Relaxed structures from a DFT study of an O vacancy holding one H in amorphous In-Si oxide (In:Si = 5:1)

They can include metastable forms and reference structures, such as a clean host or a free molecule. Learned potentials proposed many of the starting structures, and made any amorphous part.

A periodic cell (HIn50O94Si10, charge +1), relaxed in r2SCAN:
155
Lattice="12.6906 0 0 0 12.6906 0 0 0 12.6906" pbc="T T T"
Si 6.245 10.177 0.015
O 1.274 12.004 0.052
In 7.69 3.922 0.381
O 5.828 2.368 0.482
O 3.311 1.213 0.605
In 1.696 2.751 0.623
In 10.734 8.226 0.595
O 9.07 9.372 0.629
In 3.455 11.862 0.566
O 9.896 3.444 0.717
O 11.812 6.439 0.772
Si 4.404 6.843 0.839
In 7.612 7.9 0.89
O 12.107 10.049 0.904
O 10.322 0.112 0.963
O 0.558 4.334 1.239
O 3.947 8.347 1.309
In 1.224 6.298 1.382
O 5.939 6.636 1.384
Si 2.567 9.168 1.369
O 6.367 9.588 1.52
In 12.409 12.301 1.474
O 3.365 5.864 1.622
O 8.1 1.282 1.798
O 0.531 1.466 1.905
In 11.263 4.546 1.885
O 1.408 8.33 2.135
O 2.644 10.636 2.055
Si 9.26 0.216 2.227
O 4.978 12.248 2.224
In 4.5 1.782 2.297
O 7.292 4.317 2.329
O 2.9 3.295 2.632
O 10.658 8.394 2.711
O 8.398 7.058 2.751
O 8.55 11.544 2.79
In 12.454 9.401 2.96
In 6.535 10.988 3.07
O 12.36 11.408 3.287
In 6.663 6.057 3.418
In 7.532 2.625 3.487
O 10.736 5.894 3.528
Si 9.834 7.259 3.526
O 10.051 0.61 3.596
In 3.192 5.163 3.632
In 1.339 2.283 3.68
O 12.144 3.58 3.7
O 1.337 6.154 3.742
O 4.895 9.942 3.844
In 3.444 11.531 3.786
O 3.058 0.939 3.856
O 5.713 1.895 4.01
O 9.237 3.32 4.339
O 5.124 4.943 4.274
O 3.67 7.692 4.509
In 10.936 2.149 4.62
O 6.329 7.859 4.703
Si 4.917 8.671 4.843
O 12.483 8.642 4.934
O 1.934 10.448 4.855
O 0.124 1.139 5.038
In 12.477 5.315 5.004
O 9.5 7.877 4.994
In 9.145 11.841 5.001
In 1.747 7.96 5.189
O 7.282 10.956 5.157
In 0.188 11.716 5.237
In 4.314 1.417 5.643
O 1.519 3.918 5.557
O 7.529 5.705 5.716
O 4.218 11.952 5.705
O 10.872 11.051 5.752
O 8.688 0.867 6.13
In 9.086 4.349 6.14
In 10.881 8.998 6.242
In 5.705 4.817 6.311
In 7.782 7.731 6.34
O 7.29 3.108 6.445
O 10.838 5.458 6.367
O 4.855 9.329 6.379
O 0.883 6.558 6.601
O 2.541 1.439 6.745
O 11.146 2.54 6.659
In 5.914 11.286 6.731
O 6.079 0.747 6.832
In 0.635 2.33 6.812
In 2.812 10.674 6.792
Si 7.458 1.563 6.927
O 4.486 3.223 6.906
O 4.108 6.029 6.907
O 2.406 8.689 7.178
O 0.979 11.684 7.188
In 2.212 5.104 7.319
O 9.285 8.59 7.533
O 6.491 7.721 8.011
In 4.328 7.813 7.981
O 0.315 4.056 8.162
O 11.848 9.501 8.175
In 10.169 1.831 8.291
O 9.318 4.001 8.31
In 11.18 5.129 8.409
O 3.834 11.629 8.351
O 7.994 1.526 8.539
In 0.887 8.021 8.467
O 10.304 12.453 8.472
In 2.645 0.631 8.611
Si 4.461 3.331 8.552
In 12.165 11.588 8.556
O 0.59 1.264 8.714
O 6.681 11.027 8.723
O 5.858 4.049 8.966
O 3.137 4.196 8.979
O 11.91 6.923 9.126
O 4.24 1.919 9.303
O 2.696 6.881 9.315
In 8.449 12.032 9.321
In 10.331 8.546 9.424
In 7.724 3.566 9.659
In 7.095 8.795 9.684
O 4.692 9.11 9.729
In 0.233 2.883 10.001
O 1.422 9.306 10.018
In 4.914 11.28 10.044
O 8.675 7.319 10.08
O 8.869 10.074 10.078
O 10.88 2.411 10.168
O 0.212 11.836 10.477
O 2.696 0.177 10.738
O 10.378 5.412 10.679
O 0.66 4.623 10.895
In 2.682 5.305 10.871
In 3.068 8.318 10.95
O 5.579 0.341 11.017
Si 8.991 6.129 11.146
O 8.928 0.172 11.227
O 7.726 5.081 11.201
Si 1.179 0.131 11.333
In 12.253 6.327 11.3
O 11.464 8.399 11.292
In 4.303 1.932 11.495
O 8.014 2.537 11.504
H 11.058 11.01 11.489
O 0.606 1.615 11.679
In 0.291 9.935 11.654
O 6.688 8.911 11.778
O 3.088 3.54 11.895
O 4.241 6.707 11.912
In 10.041 1.898 11.974
O 1.549 6.869 11.998
In 9.405 10.937 12.08
O 4.772 10.671 12.165
In 7.068 0.791 12.401
O 2.264 9.541 12.508
O 7.291 11.417 12.632
O 9.081 6.663 12.683

A periodic cell (HIn50O94Si10, charge +1), relaxed in HSE06:
155
Lattice="12.6906 0 0 0 12.6906 0 0 0 12.6906" pbc="T T T"
Si 6.232 10.189 0.015
O 1.261 12.004 0.059
In 7.745 3.909 0.382
O 5.824 2.329 0.475
O 3.308 1.209 0.632
In 1.691 2.745 0.634
In 10.734 8.229 0.579
O 9.069 9.369 0.616
In 3.447 11.866 0.577
O 9.923 3.446 0.698
O 11.817 6.445 0.75
Si 4.398 6.853 0.828
In 7.611 7.913 0.884
O 12.103 10.024 0.89
O 10.342 0.169 0.967
O 0.569 4.344 1.237
O 3.941 8.347 1.308
In 1.221 6.307 1.354
O 5.932 6.656 1.374
Si 2.565 9.169 1.366
O 6.371 9.599 1.517
In 12.409 12.313 1.476
O 3.359 5.87 1.604
O 8.122 1.327 1.806
O 0.558 1.457 1.915
In 11.281 4.547 1.867
O 1.404 8.327 2.124
O 2.661 10.63 2.058
Si 9.272 0.256 2.226
O 4.974 12.245 2.247
In 4.501 1.76 2.312
O 7.291 4.325 2.308
O 2.898 3.279 2.646
O 8.385 7.061 2.747
O 10.656 8.376 2.697
O 8.544 11.592 2.776
In 12.445 9.385 2.945
In 6.54 10.997 3.058
O 12.378 11.387 3.261
In 6.647 6.073 3.389
In 7.53 2.643 3.472
O 10.73 5.878 3.491
Si 9.832 7.241 3.509
O 10.071 0.621 3.599
In 3.189 5.151 3.588
In 1.35 2.257 3.688
O 12.146 3.568 3.689
O 1.353 6.139 3.753
In 3.452 11.526 3.806
O 3.08 0.935 3.881
O 4.919 9.958 3.867
O 5.711 1.937 4.011
O 5.111 4.987 4.259
O 9.22 3.292 4.373
O 3.661 7.734 4.529
In 10.945 2.16 4.633
O 6.322 7.851 4.718
Si 4.922 8.684 4.862
O 12.502 8.653 4.926
O 1.935 10.496 4.872
O 0.136 1.133 5.031
In 12.502 5.281 4.991
O 9.508 7.845 4.984
In 9.142 11.859 4.979
O 7.288 10.978 5.13
In 1.749 7.955 5.214
In 0.162 11.711 5.217
O 1.503 3.895 5.582
In 4.324 1.413 5.661
O 7.518 5.696 5.745
O 10.848 11.024 5.698
O 4.217 11.95 5.738
O 8.685 0.846 6.144
In 9.065 4.342 6.152
In 10.88 8.993 6.217
In 5.683 4.835 6.287
O 10.858 5.385 6.333
In 7.782 7.712 6.343
O 4.871 9.336 6.394
O 7.296 3.103 6.468
O 0.9 6.548 6.608
O 11.173 2.464 6.676
In 5.931 11.281 6.7
O 6.087 0.744 6.828
O 2.565 1.444 6.776
In 0.646 2.295 6.83
In 2.772 10.719 6.816
Si 7.465 1.56 6.932
O 4.512 3.235 6.927
O 4.104 6.037 6.917
O 2.397 8.721 7.185
O 0.913 11.688 7.167
In 2.217 5.085 7.309
O 9.31 8.537 7.508
O 6.49 7.743 8.012
In 4.322 7.828 7.977
O 0.318 4.034 8.167
O 11.834 9.487 8.164
In 10.172 1.812 8.301
O 9.346 3.996 8.311
In 11.211 5.122 8.369
O 3.752 11.631 8.41
O 8.008 1.521 8.541
In 0.893 8.015 8.47
O 10.312 12.436 8.485
Si 4.492 3.365 8.571
In 12.162 11.556 8.575
In 2.679 0.689 8.66
O 6.672 11.055 8.699
O 0.637 1.285 8.752
O 5.889 4.063 8.99
O 3.167 4.235 8.978
O 11.911 6.912 9.104
O 4.257 1.966 9.339
O 2.701 6.9 9.32
In 8.449 12.022 9.302
In 10.326 8.521 9.402
In 7.75 3.571 9.659
In 7.083 8.777 9.693
O 4.69 9.114 9.734
In 0.212 2.882 10.02
O 1.398 9.285 10.03
O 8.85 10.059 10.045
In 4.921 11.273 10.031
O 8.667 7.316 10.083
O 10.873 2.376 10.177
O 0.208 11.824 10.49
O 10.384 5.431 10.68
O 2.672 0.229 10.772
O 0.652 4.632 10.87
In 2.67 5.302 10.867
In 3.059 8.318 10.942
O 5.549 0.332 11.011
Si 8.999 6.134 11.149
O 8.903 0.154 11.214
O 7.756 5.065 11.211
Si 1.156 0.141 11.345
In 12.249 6.331 11.283
O 11.452 8.401 11.273
In 4.294 1.934 11.527
O 8.027 2.531 11.506
H 11.031 11.037 11.511
O 0.559 1.611 11.705
In 0.289 9.925 11.66
O 6.682 8.929 11.777
O 3.062 3.532 11.896
O 4.23 6.716 11.907
In 10.04 1.868 11.979
O 1.543 6.858 11.983
In 9.37 10.909 12.042
O 4.763 10.687 12.172
In 7.055 0.787 12.36
O 2.26 9.533 12.507
O 7.278 11.425 12.633
O 9.073 6.68 12.679

A periodic cell (HIn50O94Si10, charge +1), relaxed in r2SCAN:
155
Lattice="12.6906 0 0 0 12.6906 0 0 0 12.6906" pbc="T T T"
O 1.273 12.032 0.006
In 7.683 3.941 0.276
O 11.625 10.509 0.337
O 3.373 1.256 0.417
O 9.839 3.596 0.399
O 5.871 2.471 0.487
In 3.447 11.918 0.469
In 1.721 2.781 0.559
In 10.721 8.244 0.551
O 9.073 9.397 0.636
O 11.787 6.452 0.718
In 7.593 7.954 0.813
Si 4.395 6.935 0.875
O 10.287 0.209 1
O 0.533 4.327 1.341
Si 2.507 9.244 1.318
In 1.232 6.291 1.412
O 5.936 6.761 1.414
O 3.869 8.412 1.373
In 12.387 12.367 1.414
O 6.382 9.689 1.456
O 3.381 5.913 1.632
In 11.155 4.616 1.668
O 8.071 1.355 1.829
O 0.569 1.507 1.879
O 1.22 8.454 1.931
O 2.615 10.711 1.992
In 4.492 1.788 2.223
O 7.425 4.438 2.225
O 4.981 12.299 2.157
Si 9.238 0.298 2.273
O 2.936 3.271 2.393
H 11.118 3.055 2.631
O 8.492 7.161 2.673
O 10.81 8.431 2.672
O 8.543 11.599 2.775
In 6.543 11.053 3.057
O 12.413 11.31 3.151
In 12.576 9.318 3.274
In 7.449 2.759 3.426
In 6.787 6.144 3.385
O 10.768 5.928 3.495
Si 9.9 7.333 3.487
In 3.29 5.058 3.581
O 10.026 0.664 3.652
In 1.441 2.363 3.662
O 1.379 6.225 3.695
In 3.431 11.56 3.719
O 3.033 0.955 3.78
O 4.907 9.995 3.809
O 5.65 1.991 3.994
O 5.308 4.956 4.154
In 10.966 2.394 4.377
O 9.114 3.389 4.394
O 3.805 7.694 4.469
O 0.022 3.642 4.741
O 6.442 7.965 4.674
O 1.842 10.347 4.748
Si 5.002 8.723 4.809
O 0.061 1.105 4.895
In 12.35 5.703 5.032
O 9.556 7.948 4.952
In 9.144 11.914 5.045
O 12.49 8.253 5.071
In 0.198 11.776 5.147
O 2.766 3.816 5.191
In 1.912 7.796 5.215
O 7.249 11.056 5.162
In 4.164 1.607 5.6
O 10.926 10.994 5.594
O 4.118 12.04 5.629
O 7.585 5.736 5.724
O 8.553 0.88 6.152
In 9.112 4.33 6.221
In 5.735 4.779 6.187
In 7.83 7.74 6.344
In 10.896 9.01 6.282
O 4.871 9.385 6.341
O 10.91 2.562 6.52
O 10.766 5.622 6.471
In 0.385 2.346 6.634
O 1.094 6.348 6.58
O 2.389 1.657 6.724
O 7.263 3.178 6.665
In 2.856 10.598 6.673
In 5.847 11.403 6.733
O 5.952 0.834 6.857
O 4.266 6.052 6.902
Si 7.371 1.579 6.987
In 2.484 4.853 7.033
O 4.644 3.225 7.141
O 2.45 8.634 7.135
O 1.069 11.659 7.133
O 9.27 8.695 7.54
O 0.325 3.971 8.008
In 4.407 7.83 7.987
O 6.542 7.792 8.014
In 10.143 1.798 8.229
O 11.899 9.527 8.15
O 3.947 11.65 8.166
O 10.273 12.406 8.271
In 2.448 0.477 8.407
O 9.308 3.995 8.363
O 0.348 1.139 8.535
In 11.211 5.096 8.452
In 0.992 7.954 8.465
In 12.177 11.644 8.495
O 7.963 1.476 8.584
Si 4.331 3.219 8.735
O 6.753 11.044 8.771
O 3.129 4.303 8.957
O 11.984 6.931 9.082
O 3.75 1.845 9.361
O 2.814 6.984 9.362
In 10.388 8.549 9.398
In 8.546 11.996 9.353
In 7.675 3.475 9.624
In 7.157 8.919 9.646
O 5.611 3.547 9.7
O 4.727 9.221 9.679
In 0.306 2.834 9.85
O 1.475 9.35 9.942
O 8.686 7.366 10.018
In 4.856 11.415 9.989
O 10.928 2.45 10.058
O 9.113 10.13 10.207
O 2.505 12.421 10.455
O 10.405 5.483 10.61
O 12.572 11.854 10.556
O 0.639 4.614 10.763
In 2.664 5.38 10.828
In 3.172 8.422 10.92
O 5.557 0.459 10.986
O 7.76 5.061 11.09
Si 8.989 6.153 11.063
Si 1.119 0.036 11.228
O 9.24 0.107 11.192
In 12.282 6.327 11.268
O 11.507 8.403 11.271
In 4.445 2.187 11.445
O 0.775 1.607 11.502
O 7.999 2.435 11.457
In 0.323 9.93 11.543
O 6.728 8.995 11.721
In 10.062 1.949 11.854
O 3.111 3.684 11.909
O 4.261 6.845 11.949
O 1.536 6.858 12.012
O 4.806 10.743 12.104
In 9.598 11.026 12.242
In 7.031 0.826 12.437
O 2.26 9.597 12.445
O 7.36 11.494 12.538
O 9.054 6.698 12.602
Si 6.288 10.271 12.64

A periodic cell (HIn50O94Si10, charge +1), relaxed in HSE06:
155
Lattice="12.6906 0 0 0 12.6906 0 0 0 12.6906" pbc="T T T"
O 1.286 12.036 0.006
In 7.694 3.915 0.275
O 11.611 10.54 0.32
O 3.386 1.26 0.437
O 9.841 3.572 0.396
O 5.87 2.461 0.471
In 10.669 8.18 0.515
In 3.451 11.928 0.498
In 1.73 2.775 0.569
O 9.066 9.384 0.611
O 11.773 6.427 0.702
In 7.57 7.967 0.81
Si 4.37 6.937 0.879
O 10.288 0.225 1.005
O 0.535 4.327 1.302
Si 2.494 9.245 1.326
In 1.221 6.288 1.405
O 5.918 6.777 1.407
O 3.851 8.408 1.383
In 12.386 12.367 1.405
O 6.387 9.704 1.457
O 3.368 5.915 1.647
In 11.17 4.585 1.655
O 8.077 1.375 1.839
O 0.579 1.493 1.871
O 1.21 8.457 1.942
O 2.631 10.709 1.996
In 4.495 1.79 2.24
O 7.392 4.429 2.213
O 4.984 12.303 2.183
Si 9.238 0.315 2.272
O 2.922 3.258 2.42
H 11.113 3.059 2.65
O 10.766 8.399 2.63
O 8.466 7.138 2.675
O 8.532 11.624 2.776
In 6.544 11.056 3.065
O 12.435 11.301 3.133
In 12.5 9.313 3.21
In 7.467 2.766 3.422
In 6.747 6.15 3.356
O 10.772 5.919 3.482
Si 9.882 7.306 3.48
In 3.258 5.048 3.592
O 10.028 0.669 3.651
In 1.44 2.307 3.658
O 1.355 6.23 3.686
In 3.446 11.556 3.734
O 3.061 0.953 3.794
O 4.925 9.994 3.823
O 5.656 2.034 3.991
O 5.281 5.001 4.167
In 10.971 2.378 4.404
O 9.116 3.368 4.421
O 3.772 7.73 4.504
O 0.036 3.601 4.72
O 6.418 7.947 4.701
Si 4.991 8.73 4.832
O 1.881 10.409 4.771
O 0.08 1.077 4.898
O 9.555 7.931 4.94
In 12.37 5.65 5.006
O 12.496 8.342 5.04
In 9.142 11.924 5.033
In 0.198 11.75 5.142
O 2.747 3.887 5.234
In 1.877 7.831 5.211
O 7.257 11.07 5.16
In 4.199 1.58 5.612
O 10.911 10.991 5.564
O 4.156 12.042 5.633
O 7.575 5.73 5.78
O 8.575 0.868 6.169
In 9.098 4.332 6.23
In 5.721 4.79 6.186
In 10.891 9.022 6.263
O 10.789 5.566 6.436
In 7.82 7.73 6.355
O 4.869 9.403 6.357
O 10.958 2.51 6.53
In 0.423 2.333 6.633
O 1.075 6.368 6.555
O 2.416 1.632 6.706
O 7.278 3.17 6.676
In 2.857 10.622 6.684
In 5.865 11.402 6.735
O 5.984 0.826 6.859
O 4.296 6.078 6.943
Si 7.396 1.577 6.994
In 2.497 4.921 7.046
O 4.665 3.223 7.128
O 2.435 8.656 7.139
O 1.052 11.655 7.134
O 9.296 8.644 7.522
O 0.325 3.954 8.002
In 4.406 7.862 8.002
O 6.542 7.857 8.026
O 11.884 9.527 8.144
In 10.16 1.787 8.228
O 3.942 11.665 8.174
O 10.299 12.403 8.298
In 2.47 0.502 8.417
O 9.339 3.988 8.361
In 11.243 5.098 8.415
O 0.394 1.148 8.546
In 0.983 7.979 8.469
In 12.196 11.637 8.505
O 7.991 1.475 8.587
Si 4.355 3.24 8.722
O 6.76 11.057 8.781
O 3.16 4.329 8.941
O 11.986 6.93 9.067
In 8.568 11.984 9.35
O 3.76 1.88 9.359
O 2.795 6.991 9.364
In 10.39 8.532 9.386
In 7.696 3.467 9.616
O 5.642 3.559 9.67
In 7.176 8.935 9.66
O 4.686 9.236 9.697
In 0.291 2.824 9.854
O 8.681 7.363 10.02
O 1.446 9.334 9.967
In 4.847 11.412 9.991
O 10.931 2.407 10.068
O 9.11 10.113 10.192
O 2.524 12.444 10.458
O 10.407 5.497 10.607
O 12.604 11.849 10.552
O 0.631 4.62 10.713
In 2.647 5.37 10.815
In 3.144 8.413 10.925
O 5.534 0.461 10.98
O 7.78 5.035 11.092
Si 8.987 6.147 11.056
Si 1.138 0.04 11.229
O 9.249 0.081 11.19
In 12.282 6.317 11.255
O 11.5 8.395 11.273
In 4.427 2.182 11.444
O 0.787 1.607 11.503
O 8.002 2.417 11.452
In 0.306 9.932 11.555
O 6.717 9.022 11.72
In 10.049 1.928 11.85
O 3.098 3.676 11.899
O 1.521 6.826 12.014
O 4.234 6.85 11.958
O 4.803 10.771 12.122
In 9.596 11.017 12.243
In 7.008 0.827 12.413
O 2.233 9.575 12.455
O 7.354 11.512 12.55
O 9.022 6.704 12.593
Si 6.282 10.292 12.646

A periodic cell (HIn50O94Si10, charge +1), relaxed in r2SCAN:
155
Lattice="12.6906 0 0 0 12.6906 0 0 0 12.6906" pbc="T T T"
O 6.24 2.279 0.037
O 8.939 6.812 0.081
O 7.511 11.741 0.066
O 11.733 10.646 0.304
In 7.868 3.757 0.426
In 3.464 12.026 0.469
O 3.534 1.427 0.638
In 10.594 8.209 0.554
O 9.059 9.511 0.644
O 9.956 3.531 0.771
O 11.782 6.501 0.79
In 1.846 2.84 0.901
Si 4.335 6.999 0.852
In 7.523 8.103 0.945
O 0.499 4.391 0.97
O 10.194 0.16 1.056
Si 2.414 9.338 1.242
O 3.777 8.492 1.255
In 12.355 12.477 1.337
In 1.177 6.372 1.39
O 5.849 6.868 1.445
O 6.377 9.833 1.446
O 3.313 5.99 1.635
In 11.222 4.634 1.922
O 1.17 8.52 1.914
O 2.542 10.801 1.917
O 0.617 1.535 1.982
O 8.134 1.553 2.127
O 7.069 4.298 2.266
O 4.814 12.294 2.345
Si 9.197 0.37 2.356
In 4.327 1.695 2.622
O 8.391 7.147 2.713
O 10.648 8.511 2.667
O 2.875 3.361 2.759
O 8.441 11.707 2.912
In 6.457 11.094 3.136
O 12.566 11.415 3.091
In 12.409 9.413 3.179
In 6.694 6.058 3.402
O 10.748 6.017 3.504
Si 9.815 7.352 3.494
O 10.206 0.559 3.647
In 7.397 2.79 3.699
O 12.165 3.674 3.657
In 3.281 5.342 3.665
O 1.343 6.173 3.68
O 4.822 9.921 3.784
In 3.323 11.472 3.782
In 1.272 2.379 3.86
O 2.885 0.937 4.076
O 5.595 1.886 4.186
O 9.243 3.559 4.191
O 5.15 4.925 4.306
O 3.665 7.634 4.461
In 10.83 2.275 4.552
O 6.326 7.889 4.634
Si 4.905 8.656 4.79
O 1.846 10.341 4.825
In 12.515 5.383 5.005
O 9.443 7.942 4.96
O 12.447 8.389 4.976
In 9.109 11.825 5.044
O 12.681 1.179 5.12
In 0.101 11.769 5.135
In 1.781 7.97 5.248
O 7.222 10.943 5.19
O 7.506 5.726 5.533
O 10.876 10.857 5.46
O 1.454 3.764 5.632
O 4.154 11.899 5.693
In 4.244 1.344 5.836
O 8.656 0.955 5.974
In 9.18 4.521 6.038
O 7.209 3.107 6.104
O 10.971 5.652 6.337
In 7.723 7.675 6.334
In 10.822 8.895 6.263
O 4.812 9.253 6.333
In 5.763 4.779 6.37
O 10.893 2.871 6.546
O 1.033 6.458 6.62
Si 7.44 1.647 6.825
O 4.019 5.87 6.835
In 2.709 10.748 6.841
In 5.879 11.201 6.774
O 6.118 0.701 6.884
In 0.535 2.208 6.924
O 2.493 1.343 7.136
O 4.522 3.107 7.101
O 0.825 11.596 7.083
O 2.379 8.723 7.196
In 2.233 4.887 7.406
O 9.193 8.531 7.561
O 6.336 7.38 7.919
In 4.219 7.696 7.856
In 10.174 1.552 8.004
O 9.979 12.145 8.031
O 8.975 4.933 8.082
O 11.817 9.374 8.12
O 8.078 1.895 8.329
O 0.472 3.881 8.311
In 11.114 4.929 8.33
O 4.087 11.605 8.263
O 12.239 1.07 8.421
In 0.806 7.873 8.37
O 6.84 10.387 8.548
In 11.966 11.55 8.45
Si 4.699 3.393 8.712
In 3.156 0.715 8.932
O 6.092 4.166 8.862
O 11.877 6.742 9.14
O 3.331 4.164 9.168
O 2.615 6.781 9.261
O 10.546 3.123 9.418
In 10.287 8.431 9.413
In 8.442 11.657 9.359
In 8.11 3.771 9.551
In 6.853 8.478 9.611
O 4.65 2.028 9.684
O 4.634 8.93 9.699
O 1.358 9.181 9.893
In 12.553 2.606 10.015
In 5.095 11.025 9.983
O 6.599 12.486 10.112
O 8.543 7.384 10.187
O 9.634 10.225 10.291
O 1.605 1.441 10.382
O 0.255 11.759 10.359
O 3.017 12.135 10.729
In 2.63 5.335 10.852
O 10.252 5.506 10.882
In 2.963 8.289 10.886
O 9.389 0.162 11.034
O 0.52 4.427 11.041
Si 1.464 12.628 11.022
O 8.474 2.63 11.335
O 7.643 5.092 11.313
Si 8.847 6.186 11.274
In 12.147 6.323 11.28
O 11.452 8.352 11.315
In 0.211 9.89 11.443
O 6.788 9.283 11.636
In 7.419 0.847 11.679
In 4.508 2.495 11.754
In 10.476 2.069 11.878
O 1.468 6.826 11.937
O 4.194 6.823 11.924
H 0.476 4.305 12.044
O 4.998 11.08 12.148
O 3.076 3.829 12.168
In 9.691 11.157 12.276
O 2.163 9.69 12.365
O 1.335 12.507 12.626
Si 6.457 10.516 12.662

A periodic cell (HIn50O94Si10, charge +1), relaxed in HSE06:
155
Lattice="12.6906 0 0 0 12.6906 0 0 0 12.6906" pbc="T T T"
O 8.904 6.831 0.07
O 7.507 11.753 0.072
O 11.738 10.668 0.281
In 7.88 3.775 0.405
In 10.568 8.177 0.535
In 3.472 12.043 0.483
O 9.067 9.507 0.648
O 3.562 1.437 0.656
O 9.952 3.541 0.777
O 11.783 6.499 0.771
Si 4.33 7.008 0.844
In 1.856 2.852 0.907
In 7.512 8.125 0.949
O 0.508 4.394 0.973
O 10.211 0.145 1.085
Si 2.418 9.34 1.237
O 3.777 8.495 1.253
In 12.367 12.468 1.337
In 1.17 6.378 1.363
O 5.842 6.878 1.437
O 6.377 9.851 1.444
O 3.302 6.002 1.62
In 11.236 4.631 1.906
O 1.178 8.521 1.913
O 2.562 10.801 1.91
O 0.651 1.519 1.969
O 8.137 1.536 2.127
O 7.096 4.307 2.258
Si 9.2 0.36 2.364
O 4.814 12.299 2.376
O 10.653 8.483 2.649
In 4.311 1.689 2.65
O 8.379 7.16 2.716
O 2.865 3.357 2.766
O 8.435 11.707 2.923
In 6.457 11.091 3.141
O 12.55 11.391 3.087
In 12.399 9.396 3.15
In 6.693 6.062 3.39
O 10.733 5.998 3.475
Si 9.814 7.337 3.486
O 12.16 3.65 3.641
In 3.262 5.347 3.631
O 10.186 0.565 3.666
In 7.405 2.784 3.666
O 1.334 6.164 3.674
O 4.832 9.918 3.797
In 3.337 11.466 3.793
In 1.27 2.358 3.854
O 2.897 0.94 4.094
O 5.587 1.939 4.187
O 9.228 3.523 4.228
O 5.126 4.963 4.275
O 3.646 7.652 4.482
In 10.837 2.269 4.554
O 6.312 7.876 4.657
Si 4.899 8.656 4.806
O 1.861 10.377 4.835
In 12.538 5.334 4.998
O 9.46 7.919 4.957
O 12.461 8.458 4.98
In 9.092 11.838 5.042
O 0.008 1.16 5.107
In 0.094 11.751 5.128
O 7.211 10.966 5.187
In 1.77 7.977 5.265
O 7.489 5.711 5.54
O 10.852 10.885 5.482
O 1.442 3.755 5.624
O 4.162 11.901 5.703
In 4.255 1.336 5.851
O 8.651 0.936 6.005
In 9.159 4.501 6.046
O 7.203 3.103 6.121
In 5.73 4.752 6.314
O 10.985 5.572 6.305
In 7.723 7.648 6.344
In 10.813 8.925 6.253
O 4.806 9.258 6.343
O 10.918 2.817 6.54
O 1.037 6.459 6.616
Si 7.441 1.647 6.839
In 2.709 10.754 6.843
In 5.88 11.201 6.776
O 6.12 0.702 6.891
In 0.533 2.193 6.916
O 4.029 5.859 6.853
O 2.504 1.358 7.144
O 4.54 3.107 7.116
O 0.818 11.583 7.073
O 2.375 8.73 7.202
In 2.232 4.885 7.395
O 9.206 8.505 7.541
O 6.334 7.422 7.929
In 4.221 7.694 7.859
In 10.183 1.552 8.016
O 8.994 4.91 8.079
O 11.804 9.377 8.118
O 9.998 12.157 8.099
O 8.091 1.901 8.334
O 0.49 3.87 8.294
In 11.132 4.921 8.305
O 4.071 11.616 8.271
O 12.253 1.067 8.418
In 0.803 7.875 8.37
In 11.983 11.558 8.45
O 6.838 10.41 8.551
Si 4.698 3.4 8.727
In 3.144 0.724 8.937
O 6.088 4.145 8.931
O 11.876 6.737 9.124
O 3.33 4.183 9.157
O 2.627 6.792 9.266
O 10.581 3.137 9.393
In 10.276 8.439 9.404
In 8.446 11.657 9.386
In 8.108 3.771 9.548
In 6.844 8.507 9.617
O 4.611 2.038 9.699
O 4.629 8.952 9.707
O 1.338 9.152 9.909
In 12.56 2.602 10.003
In 5.091 11.044 9.981
O 6.611 12.48 10.134
O 8.526 7.393 10.176
O 9.59 10.2 10.308
O 1.592 1.425 10.381
O 0.272 11.74 10.358
O 3.02 12.141 10.724
In 2.628 5.333 10.844
O 10.248 5.539 10.892
In 2.962 8.29 10.876
O 0.516 4.43 11.027
Si 1.47 12.617 11.024
O 9.388 0.146 11.065
O 8.501 2.632 11.324
O 7.656 5.09 11.309
Si 8.837 6.203 11.264
In 12.146 6.329 11.259
O 11.444 8.352 11.312
In 0.207 9.882 11.446
O 6.776 9.301 11.641
In 7.44 0.853 11.68
In 4.518 2.507 11.763
In 10.492 2.088 11.882
O 1.462 6.807 11.921
O 4.181 6.831 11.922
H 0.475 4.302 12.018
O 3.066 3.816 12.15
O 4.995 11.104 12.153
In 9.692 11.149 12.287
O 2.152 9.668 12.362
O 1.351 12.499 12.626
O 6.266 2.306 12.681
Si 6.452 10.535 12.66
